molybdenum in Im$\bar{3}$m, cubic, unsupported Ø 0.94 nm nanowire with [111] axial orientation, made, 12 atoms per repeat
functional: DFT-r2SCAN
remark: this method missed its lab check on elements' work functions; magnetic here, unlike the bulk, perhaps spuriously
work function: 4.22 eV